compound & symmetry & system & functional & remark & result \\
\hline
Q³ α-cristobalite SiO₂(101) surface (4.9 SiOH nm⁻²) & - & loss peak (mostly the O-H stretch of hydrogen-bonded OH bonded to Si; the lower in wavenumber of 2 such) in the infrared difference spectrum (after less before, reacting groups only, field normal to the surface, 20 cm-1 line width) of the step O-Ru(C5H5)(CO)2* + H2O → O-Ru(OH)(CO)2* + CpH (earlier: RuCpEt(CO)2 binds at O-H and loses Et as C2H6), cell covering 1.6 square nanometres & r2SCAN+rVV10 & such values missed their lab check in r2SCAN+rVV10; the product may have lower forms & harmonic vibrational frequency 3472 cm-1 \\
β-Si₃N₄(0001) with 6.0 NH₂/nm² and 6.0 NH/nm² & - & band of the bend of NH bonded to two Si (mixed with the antisymmetric Si-N stretch of NH bonded to two Si; the 2nd highest in wavenumber of 3 such; one mode per cell) at the reacting site after the step N-H* + HfI4 → N-HfI3* + HI, cell covering 1.5 square nanometres & r2SCAN+rVV10 & such values missed their lab check in r2SCAN+rVV10; the product may have lower forms & harmonic vibrational frequency 1166 cm-1; vibrational wavenumber in the harmonic approximation with hydrogen exchanged for deuterium 1050 cm-1 \\
a-InGaZnO₄ surface at a coverage of 6.9 OH/nm² & - & band of the O-H stretch of hydrogen-bonded OH bonded to Si (one mode per cell) at the reacting site after the step O-SiH2(NEt2)* + H2O → O-SiH2(OH)* + HNEt2 (earlier: SiH2(NEt2)2 binds at O-H and loses NEt2 as HNEt2), cell covering 1.2 square nanometres & r2SCAN+rVV10 & such values missed their lab check in r2SCAN+rVV10; one small patch, and a learned potential made the glass; the product may have lower forms & harmonic vibrational frequency 3065 cm-1; vibrational wavenumber in the harmonic approximation with hydrogen exchanged for deuterium 2240 cm-1 \\
bare (110)-oriented Mo & - & band of the symmetric Si-C stretch of CH3 bonded to Mo and Si (one mode per cell) at the reacting site before the step F* + SiMe3* → SiMe3F (earlier: SiMe3F dissociates at its bond to F), cell covering 1.1 square nanometres & r2SCAN+rVV10 & such values missed their lab check in r2SCAN+rVV10 & harmonic vibrational frequency 592 cm-1; vibrational wavenumber in the harmonic approximation with hydrogen exchanged for deuterium 554 cm-1 \\
hydroxyl-terminated α-Al₂O₃(0001) (15.3 μ-OH/nm²) & - & band of the O-H stretch of OH bonded to two Al (one mode per cell) at the reacting site before the step O-SiMe3* + Al2Me6 → O-Al2Me5* + SiMe4 (earlier: SiMe3(NMe2) binds at O-H and loses NMe2 as HNMe2), cell covering 1.4 square nanometres & DFT-PBEsol & such values missed their lab check in r2SCAN+rVV10 & harmonic vibrational frequency 3757 cm-1 \\
Si(110) covered with hydrogen except at the reacting site & - & band of the symmetric C-H stretch of CH3 bonded to Si (mixed with the symmetric C-H stretch of CH3 bonded to Ga; one mode per cell) at the reacting site after the step Ga(CH3)3(g) → Ga(CH3)2* + CH3* (at two bonded surface atoms (bare Si and bare Si)), cell covering 1.3 square nanometres & r2SCAN+rVV10 & the product may have lower forms & harmonic vibrational frequency 3002 cm-1; anharmonic frequency (Morse estimate) 2873 cm-1; vibrational wavenumber in the harmonic approximation with hydrogen exchanged for deuterium 2154 cm-1 \\
bare (0001)-oriented Ru & - & band of the skeletal bend at C bonded to O and W (mixed with the skeletal bend at W bonded to four C and four Ru; the lower in wavenumber of 2 such; 2 modes per cell) at the reacting site after the step W(CO)5* → W(CO)4* + CO* (earlier: W(CO)6 dissociates at its bond to CO), cell covering 1.0 square nanometres & rev-vdW-DF2 & such values missed their lab check in r2SCAN+rVV10; the product may have lower forms & intensity-weighted average harmonic wavenumber 366 cm-1 \\
zincite (zinc(II) oxide) & - & complex formed by an Ag atom occupying a Zn lattice site and a N atom occupying an O lattice site, charge -1, C3v symmetry, local vibrational mode: the only one, 2-fold degenerate & HSE06 at r2SCAN's lattice & its lab check passed, but had no case like this & harmonic frequency 633 cm-1 \\
bare (111)-oriented Ir & - & band of the rock of CH3 bonded to Ir (mixed with the rock of CH3 bonded to Ga; 2 modes per cell) at the reacting site after the step GaMe3 → GaMe2* + Me*, cell covering 1.0 square nanometres & r2SCAN+rVV10 & such values missed their lab check in r2SCAN+rVV10; the product may have lower forms & intensity-weighted average harmonic wavenumber 760 cm-1; vibrational wavenumber in the harmonic approximation with hydrogen exchanged for deuterium 561 cm-1 \\
HfO2 & Pca21 & interstitial H next to interstitial O, charge -3, C1 symmetry, local vibrational mode: the 3rd highest of 4 & RPBE at r2SCAN's lattice & - & harmonic vibrational frequency (96-site supercell, single k-point) 988 cm-1 \\